Relaxed structures from a DFT study of interstitial B at the Frank partial of vacancy type in Si (Fd-3m)

They can include metastable forms and reference structures, such as a clean host or a free molecule. Learned potentials proposed many of the starting structures, and made any amorphous part.

The defect in the dipole's cell (BSi616, net moment 1 μB), relaxed in r2SCAN:
617
Lattice="21.269 -20.057 -2.2998 19.0102 20.057 1.6686 0 0 15.3992" pbc="T T T"
Si 34.025 -6.033 -0.572
Si 34.022 -3.63 -0.583
Si 29.506 -3.196 -0.644
Si 36.261 -2.78 -0.604
Si 31.855 -7.054 -0.548
Si 22.994 -13.391 -0.356
Si 23.022 -11.041 -0.364
Si 29.715 -10.598 -0.446
Si 25.249 -10.174 -0.396
Si 25.272 -7.82 -0.402
Si 20.747 -7.287 -0.359
Si 27.455 -6.824 -0.448
Si 20.745 -4.978 -0.358
Si 27.462 -4.462 -0.443
Si 22.95 -4.206 -0.368
Si 18.604 -1.135 -0.382
Si 18.43 -17.275 -0.317
Si 20.706 -16.526 -0.333
Si 20.738 -14.176 -0.331
Si 16.208 -13.287 -0.284
Si 16.214 -10.932 -0.283
Si 18.494 -10.325 -0.323
Si 18.507 -8.008 -0.335
Si 14.021 -6.874 -0.289
Si 14.038 -4.54 -0.33
Si 16.345 -4.167 -0.348
Si 22.819 -1.918 -0.305
Si 11.764 -9.705 -0.183
Si 11.73 -7.317 -0.156
Si 24.946 -1.116 -0.209
Si 25.095 1.147 -0.16
Si 7.358 -6.05 -0.077
Si 7.391 -3.632 -0.037
Si 9.661 -2.883 -0.044
Si 0.561 0.392 0.034
Si 2.812 -0.38 0.052
Si 7.313 0.44 0.135
Si 9.549 -0.347 0.244
B 28.893 0.412 0.489
Si 32.819 -0.36 1.231
Si 30.702 -3.881 1.307
Si 32.857 -2.819 1.322
Si 13.185 -1.363 1.269
Si 39.687 -0.378 1.32
Si 37.434 0.397 1.305
Si 30.706 -6.315 1.37
Si 15.463 -1.137 1.423
Si 32.933 3.737 1.416
Si 32.95 6.133 1.43
Si 26.37 -13.259 1.539
Si 26.396 -10.883 1.525
Si 28.575 -9.881 1.483
Si 28.604 -7.491 1.473
Si 24.119 -7.159 1.538
Si 26.315 -3.923 1.536
Si 19.626 -1.916 1.547
Si 30.628 0.619 1.495
Si 15.451 1.127 1.518
Si 28.565 7.369 1.515
Si 28.523 9.754 1.534
Si 21.859 -17.287 1.588
Si 24.118 -16.491 1.576
Si 17.321 -14.118 1.632
Si 24.141 -14.128 1.566
Si 19.597 -13.423 1.601
Si 19.623 -11.084 1.598
Si 21.876 -10.322 1.568
Si 21.894 -7.992 1.563
Si 15.112 -7.737 1.632
Si 17.403 -7.234 1.592
Si 17.425 -4.937 1.577
Si 24.123 -4.836 1.552
Si 19.645 -4.222 1.567
Si 12.967 -3.649 1.593
Si 21.772 -1.15 1.598
Si 21.795 1.152 1.626
Si 17.563 1.95 1.585
Si 30.675 3.068 1.554
Si 23.971 4.176 1.636
Si 26.276 4.556 1.601
Si 26.279 6.895 1.597
Si 21.796 8.035 1.643
Si 21.804 10.356 1.646
Si 24.084 10.98 1.613
Si 24.094 13.343 1.627
Si 12.843 -10.626 1.728
Si 15.117 -10.08 1.65
Si 26.12 -1.643 1.729
Si 23.969 1.895 1.703
Si 17.37 4.227 1.667
Si 12.779 4.421 1.734
Si 19.572 5.004 1.651
Si 19.555 7.311 1.666
Si 14.994 7.81 1.71
Si 15.022 10.17 1.717
Si 17.25 11.046 1.686
Si 17.275 13.399 1.689
Si 19.531 14.188 1.666
Si 19.556 16.539 1.678
Si 21.831 17.293 1.667
Si 8.413 -6.99 1.833
Si 10.658 -6.362 1.794
Si 10.662 -3.944 1.84
Si 12.805 6.798 1.752
Si 10.565 10.597 1.771
Si 3.973 -3.55 1.915
Si 6.245 -2.8 1.904
Si 10.695 3.146 1.932
Si 6.231 3.66 1.938
Si 6.242 6.054 1.912
Si 8.42 7.054 1.878
Si 6.195 -0.387 2.034
Si 3.955 0.408 1.987
Si 3.994 2.8 1.951
Si 27.958 -0.214 2.111
Si 10.567 0.682 2.224
Si 12.611 -0.111 3.134
Si 34.018 -3.631 3.241
Si 36.26 -2.781 3.238
Si 36.28 -0.385 3.212
Si 34.032 0.415 3.168
Si 31.852 -7.049 3.297
Si 34.024 -6.033 3.266
Si 29.676 -3.221 3.314
Si 29.891 -0.794 3.304
Si 34.035 2.835 3.313
Si 36.304 3.573 3.29
Si 29.714 -10.597 3.402
Si 27.487 -6.808 3.424
Si 27.539 -4.433 3.444
Si 16.463 -1.897 3.365
Si 14.233 1.587 3.432
Si 29.633 4.065 3.447
Si 29.624 6.457 3.446
Si 31.879 7.047 3.376
Si 18.442 -17.275 3.536
Si 20.714 -16.524 3.519
Si 20.743 -14.174 3.521
Si 22.999 -13.386 3.495
Si 23.029 -11.035 3.488
Si 18.483 -10.339 3.527
Si 25.258 -10.166 3.458
Si 18.498 -8.02 3.515
Si 25.294 -7.808 3.457
Si 20.737 -7.298 3.491
Si 20.733 -4.991 3.491
Si 14.038 -4.538 3.52
Si 16.345 -4.166 3.5
Si 22.934 -4.218 3.48
Si 22.767 -1.936 3.53
Si 18.608 -1.134 3.461
Si 18.593 1.166 3.5
Si 20.748 1.933 3.539
Si 27.343 3.644 3.524
Si 25.188 7.769 3.526
Si 25.176 10.116 3.528
Si 27.447 10.681 3.475
Si 16.189 -13.316 3.566
Si 16.201 -10.954 3.567
Si 14.02 -6.872 3.561
Si 24.882 -1.129 3.604
Si 13.982 3.87 3.632
Si 20.669 4.239 3.568
Si 16.17 4.823 3.601
Si 22.888 4.953 3.559
Si 16.163 7.15 3.624
Si 22.9 7.254 3.561
Si 18.39 7.998 3.595
Si 18.403 10.33 3.603
Si 13.879 10.89 3.648
Si 20.657 11.1 3.575
Si 13.9 13.269 3.644
Si 20.68 13.439 3.584
Si 16.127 14.142 3.618
Si 22.957 14.144 3.559
Si 16.142 16.507 3.616
Si 18.403 17.301 3.606
Si 11.761 -9.703 3.669
Si 11.73 -7.317 3.695
Si 24.943 1.14 3.66
Si 27.247 1.318 3.746
Si 11.669 7.492 3.691
Si 11.703 9.881 3.689
Si 7.357 -6.048 3.773
Si 7.389 -3.631 3.812
Si 9.66 -2.882 3.806
Si 9.562 6.323 3.801
Si 2.814 -0.38 3.9
Si 0.564 0.393 3.881
Si 7.367 2.876 3.866
Si 9.55 3.893 3.851
Si 7.312 0.441 3.985
Si 9.55 -0.345 4.095
Si 13.179 -1.36 5.116
Si 33.01 -0.425 5.125
Si 37.44 0.397 5.148
Si 30.775 -3.952 5.237
Si 32.926 -2.868 5.196
Si 39.69 -0.378 5.164
Si 30.792 0.348 5.16
Si 28.58 -9.893 5.339
Si 28.619 -7.508 5.338
Si 30.736 -6.363 5.256
Si 15.457 -1.136 5.265
Si 30.627 2.916 5.297
Si 32.893 3.665 5.256
Si 32.925 6.085 5.282
Si 21.86 -17.288 5.441
Si 24.119 -16.492 5.428
Si 24.142 -14.129 5.417
Si 26.371 -13.262 5.391
Si 19.624 -11.083 5.447
Si 26.398 -10.887 5.378
Si 21.878 -10.317 5.417
Si 21.897 -7.985 5.412
Si 17.395 -7.241 5.442
Si 24.124 -7.142 5.385
Si 17.417 -4.944 5.426
Si 24.128 -4.814 5.394
Si 19.636 -4.227 5.415
Si 26.318 -3.867 5.372
Si 12.965 -3.647 5.442
Si 19.609 -1.921 5.397
Si 21.752 -1.153 5.443
Si 15.45 1.129 5.354
Si 17.559 1.952 5.413
Si 26.265 4.549 5.447
Si 26.273 6.892 5.442
Si 28.553 7.386 5.378
Si 28.519 9.765 5.392
Si 17.321 -14.121 5.482
Si 19.598 -13.422 5.45
Si 15.109 -10.091 5.499
Si 15.105 -7.746 5.48
Si 26.092 -1.574 5.531
Si 21.743 1.149 5.48
Si 17.367 4.229 5.512
Si 23.96 4.178 5.484
Si 19.567 5.006 5.495
Si 19.553 7.313 5.511
Si 21.792 8.039 5.487
Si 21.802 10.358 5.493
Si 17.251 11.044 5.534
Si 24.082 10.983 5.458
Si 24.093 13.345 5.474
Si 17.275 13.398 5.537
Si 19.532 14.187 5.515
Si 19.557 16.538 5.525
Si 21.831 17.294 5.515
Si 12.835 -10.64 5.575
Si 10.656 -6.362 5.644
Si 23.897 1.901 5.555
Si 12.781 4.419 5.584
Si 12.806 6.797 5.601
Si 14.996 7.808 5.559
Si 15.023 10.168 5.565
Si 10.564 10.601 5.618
Si 8.411 -6.987 5.685
Si 10.661 -3.944 5.689
Si 8.42 7.055 5.727
Si 3.972 -3.548 5.764
Si 6.244 -2.8 5.754
Si 27.73 0.125 5.787
Si 3.952 0.407 5.838
Si 3.993 2.8 5.801
Si 10.698 3.147 5.781
Si 6.23 3.66 5.788
Si 6.242 6.053 5.762
Si 6.193 -0.387 5.885
Si 10.575 0.682 6.077
Si 29.69 -0.686 6.926
Si 12.623 -0.109 6.989
Si 34.042 -6.052 7.128
Si 34.056 -3.656 7.117
Si 29.593 -3.161 7.117
Si 36.287 -2.788 7.1
Si 36.338 -0.394 7.084
Si 34.117 0.409 7.056
Si 36.304 3.572 7.137
Si 31.875 -7.079 7.173
Si 16.443 -1.901 7.211
Si 34.038 2.824 7.16
Si 29.626 3.983 7.24
Si 31.869 7.028 7.221
Si 22.997 -13.387 7.345
Si 23.027 -11.036 7.337
Si 29.719 -10.606 7.258
Si 25.256 -10.165 7.306
Si 25.288 -7.807 7.303
Si 20.732 -7.302 7.339
Si 27.478 -6.806 7.267
Si 20.725 -4.995 7.337
Si 27.509 -4.43 7.276
Si 16.337 -4.17 7.348
Si 22.925 -4.222 7.322
Si 18.581 -1.134 7.301
Si 18.547 1.166 7.345
Si 14.254 1.586 7.285
Si 29.625 6.404 7.269
Si 27.443 10.685 7.329
Si 18.436 -17.276 7.389
Si 20.71 -16.525 7.37
Si 20.741 -14.175 7.371
Si 16.183 -13.322 7.414
Si 16.196 -10.96 7.415
Si 18.478 -10.343 7.376
Si 18.493 -8.025 7.363
Si 14.015 -6.878 7.409
Si 14.032 -4.543 7.368
Si 22.753 -1.941 7.371
Si 24.861 -1.12 7.432
Si 20.688 1.938 7.381
Si 27.319 3.676 7.388
Si 20.656 4.244 7.415
Si 22.873 4.963 7.403
Si 22.89 7.261 7.408
Si 25.178 7.775 7.366
Si 18.392 7.995 7.446
Si 25.172 10.121 7.373
Si 20.658 11.097 7.426
Si 20.68 13.438 7.434
Si 22.956 14.146 7.407
Si 11.758 -9.71 7.516
Si 11.726 -7.322 7.543
Si 24.843 1.147 7.524
Si 13.985 3.867 7.482
Si 16.173 4.819 7.452
Si 16.166 7.147 7.474
Si 11.67 7.492 7.539
Si 11.703 9.883 7.537
Si 18.404 10.328 7.453
Si 13.88 10.891 7.495
Si 13.9 13.271 7.488
Si 16.129 14.141 7.465
Si 16.143 16.505 7.461
Si 18.404 17.301 7.453
Si 7.356 -6.046 7.624
Si 27.12 1.377 7.625
Si 7.389 -3.63 7.663
Si 9.66 -2.882 7.655
Si 0.557 0.391 7.735
Si 7.368 2.876 7.716
Si 9.551 3.893 7.7
Si 9.563 6.323 7.65
Si 2.809 -0.381 7.752
Si 7.313 0.44 7.834
Si 9.552 -0.346 7.944
Si 32.963 -0.424 8.933
Si 30.726 0.359 8.861
Si 30.731 -3.895 9.047
Si 32.908 -2.864 9.031
Si 13.189 -1.36 8.972
Si 39.697 -0.38 9.032
Si 37.45 0.396 9.026
Si 30.722 -6.328 9.085
Si 15.468 -1.136 9.127
Si 30.615 2.905 9.123
Si 32.884 3.654 9.098
Si 32.919 6.075 9.128
Si 26.371 -13.26 9.239
Si 26.398 -10.884 9.225
Si 28.579 -9.887 9.185
Si 28.616 -7.498 9.179
Si 24.117 -7.147 9.232
Si 24.112 -4.821 9.239
Si 26.299 -3.875 9.213
Si 19.58 -1.926 9.235
Si 15.459 1.129 9.219
Si 28.553 7.356 9.212
Si 28.521 9.745 9.234
Si 21.859 -17.288 9.291
Si 24.119 -16.491 9.277
Si 17.313 -14.126 9.331
Si 24.142 -14.128 9.266
Si 19.592 -13.426 9.299
Si 19.619 -11.088 9.296
Si 21.873 -10.321 9.265
Si 15.105 -10.095 9.347
Si 21.891 -7.99 9.26
Si 15.101 -7.75 9.329
Si 17.39 -7.245 9.29
Si 17.411 -4.948 9.274
Si 19.626 -4.231 9.262
Si 12.967 -3.646 9.292
Si 21.713 -1.15 9.27
Si 21.66 1.151 9.322
Si 17.572 1.949 9.289
Si 23.94 4.194 9.33
Si 26.242 4.588 9.295
Si 26.26 6.918 9.287
Si 21.792 8.035 9.344
Si 21.801 10.356 9.345
Si 24.079 10.988 9.305
Si 24.091 13.349 9.322
Si 12.831 -10.645 9.422
Si 26.051 -1.587 9.36
Si 23.787 1.926 9.392
Si 17.368 4.226 9.367
Si 12.783 4.418 9.432
Si 19.567 5.003 9.351
Si 12.808 6.795 9.45
Si 19.553 7.311 9.366
Si 14.997 7.808 9.408
Si 15.023 10.169 9.414
Si 17.251 11.044 9.384
Si 17.275 13.397 9.387
Si 19.532 14.187 9.365
Si 19.556 16.539 9.376
Si 21.83 17.292 9.366
Si 8.414 -6.991 9.531
Si 10.658 -6.361 9.492
Si 10.663 -3.943 9.538
Si 10.574 10.58 9.481
Si 3.972 -3.55 9.615
Si 6.244 -2.8 9.604
Si 27.7 0.093 9.551
Si 10.698 3.145 9.63
Si 6.231 3.658 9.639
Si 6.243 6.051 9.613
Si 8.423 7.049 9.58
Si 6.193 -0.387 9.734
Si 3.952 0.406 9.688
Si 3.995 2.799 9.652
Si 10.571 0.681 9.925
Si 29.681 -0.653 10.701
Si 12.617 -0.11 10.838
Si 36.269 -2.787 10.947
Si 36.282 -0.392 10.934
Si 34.03 0.401 10.907
Si 31.863 -7.068 11.001
Si 34.032 -6.045 10.974
Si 34.034 -3.648 10.962
Si 29.577 -3.137 10.954
Si 34.015 2.819 11.012
Si 36.289 3.566 10.987
Si 29.717 -10.605 11.102
Si 25.286 -7.806 11.149
Si 27.476 -6.803 11.11
Si 27.502 -4.424 11.113
Si 16.468 -1.897 11.073
Si 14.244 1.587 11.137
Si 29.617 3.964 11.09
Si 29.62 6.389 11.116
Si 31.862 7.022 11.066
Si 18.429 -17.275 11.236
Si 20.706 -16.525 11.218
Si 20.739 -14.175 11.219
Si 22.996 -13.387 11.194
Si 23.026 -11.035 11.185
Si 18.475 -10.346 11.225
Si 25.255 -10.165 11.154
Si 18.488 -8.028 11.212
Si 20.725 -7.308 11.187
Si 20.713 -5.003 11.185
Si 14.038 -4.539 11.219
Si 16.345 -4.165 11.201
Si 22.908 -4.231 11.166
Si 22.683 -1.956 11.199
Si 18.613 -1.135 11.173
Si 24.77 -1.125 11.229
Si 18.578 1.166 11.226
Si 27.302 3.701 11.212
Si 25.176 7.797 11.215
Si 25.17 10.136 11.221
Si 27.447 10.678 11.172
Si 16.178 -13.324 11.262
Si 16.193 -10.961 11.264
Si 14.02 -6.873 11.259
Si 24.742 1.143 11.325
Si 26.995 1.413 11.279
Si 20.728 1.933 11.284
Si 13.984 3.869 11.334
Si 20.661 4.24 11.273
Si 16.173 4.822 11.304
Si 22.878 4.954 11.27
Si 16.164 7.149 11.326
Si 22.895 7.256 11.267
Si 18.391 7.996 11.298
Si 18.403 10.329 11.304
Si 20.658 11.099 11.277
Si 13.91 13.261 11.349
Si 20.679 13.438 11.285
Si 16.136 14.137 11.321
Si 22.956 14.143 11.26
Si 16.155 16.501 11.324
Si 18.411 17.3 11.31
Si 11.763 -9.703 11.363
Si 11.73 -7.316 11.391
Si 11.675 7.481 11.392
Si 11.713 9.866 11.395
Si 13.885 10.884 11.351
Si 7.357 -6.05 11.472
Si 7.39 -3.632 11.512
Si 9.661 -2.883 11.505
Si 9.565 6.317 11.502
Si 2.815 -0.381 11.606
Si 0.566 0.392 11.592
Si 7.369 2.874 11.566
Si 9.553 3.889 11.551
Si 7.312 0.439 11.684
Si 9.55 -0.346 11.793
Si 30.611 0.34 12.74
Si 13.186 -1.362 12.82
Si 32.886 -0.422 12.812
Si 30.719 -6.336 12.92
Si 30.72 -3.914 12.875
Si 32.888 -2.863 12.883
Si 39.682 -0.378 12.875
Si 37.425 0.396 12.867
Si 32.86 3.654 12.948
Si 28.577 -9.889 13.03
Si 28.61 -7.502 13.022
Si 26.28 -3.88 13.044
Si 15.464 -1.136 12.974
Si 30.586 2.897 12.999
Si 32.911 6.076 12.977
Si 21.857 -17.288 13.139
Si 24.117 -16.491 13.125
Si 24.141 -14.129 13.115
Si 19.593 -13.424 13.148
Si 26.37 -13.261 13.088
Si 19.621 -11.085 13.144
Si 26.396 -10.886 13.073
Si 21.873 -10.322 13.114
Si 21.888 -7.99 13.107
Si 17.401 -7.235 13.142
Si 24.111 -7.151 13.078
Si 17.424 -4.938 13.127
Si 24.103 -4.826 13.082
Si 19.644 -4.222 13.119
Si 12.967 -3.648 13.142
Si 19.632 -1.915 13.11
Si 27.5 0.1 13.106
Si 15.45 1.129 13.07
Si 17.561 1.95 13.141
Si 26.252 4.624 13.127
Si 26.266 6.946 13.127
Si 28.564 7.362 13.062
Si 28.526 9.749 13.081
Si 17.316 -14.119 13.179
Si 15.115 -10.083 13.197
Si 15.11 -7.739 13.179
Si 25.932 -1.603 13.154
Si 21.781 -1.149 13.165
Si 21.774 1.155 13.217
Si 17.368 4.228 13.219
Si 23.965 4.171 13.19
Si 19.57 5.004 13.204
Si 19.554 7.312 13.217
Si 21.794 8.038 13.195
Si 21.802 10.358 13.196
Si 17.253 11.043 13.237
Si 24.082 10.983 13.162
Si 24.093 13.345 13.177
Si 17.278 13.396 13.242
Si 19.534 14.187 13.218
Si 19.56 16.537 13.231
Si 21.833 17.292 13.219
Si 12.84 -10.626 13.272
Si 10.659 -6.363 13.342
Si 23.943 1.89 13.335
Si 12.782 4.416 13.286
Si 12.809 6.793 13.305
Si 14.997 7.807 13.262
Si 15.025 10.168 13.271
Si 10.569 10.587 13.319
Si 8.413 -6.991 13.381
Si 10.662 -3.944 13.388
Si 8.421 7.05 13.427
Si 3.974 -3.551 13.467
Si 6.245 -2.801 13.455
Si 3.957 0.407 13.539
Si 3.995 2.799 13.501
Si 10.698 3.144 13.482
Si 6.231 3.658 13.488
Si 6.242 6.051 13.461
Si 6.196 -0.388 13.585
Si 10.57 0.68 13.776
Si 29.286 -0.791 14.367
Si 12.616 -0.112 14.688
Si 34.017 0.421 14.749
Si 36.269 -0.385 14.781
Si 36.288 3.572 14.835
Si 16.461 -1.898 14.918
Si 34.01 2.839 14.858
Si 31.879 7.046 14.916
Si 27.41 1.442 14.999
Si 14.24 1.585 14.989
Si 27.322 3.759 15.025
Si 29.649 4.001 14.978
Si 29.638 6.414 14.973
Si 27.449 10.677 15.021
Si 18.577 1.165 15.066
Si 20.728 1.933 15.119
Si 20.669 4.24 15.122
Si 22.89 4.953 15.114
Si 22.899 7.255 15.114
Si 25.187 7.773 15.079
Si 18.392 7.996 15.148
Si 25.175 10.119 15.079
Si 20.659 11.098 15.128
Si 20.681 13.438 15.137
Si 22.958 14.143 15.111
Si 13.983 3.868 15.185
Si 16.172 4.821 15.155
Si 16.165 7.148 15.177
Si 11.67 7.491 15.24
Si 11.704 9.88 15.24
Si 18.405 10.329 15.156
Si 13.879 10.892 15.2
Si 13.9 13.272 15.199
Si 16.128 14.142 15.17
Si 16.143 16.506 15.171
Si 18.403 17.301 15.158
Si 7.368 2.876 15.416
Si 9.551 3.892 15.4
Si 9.563 6.322 15.351
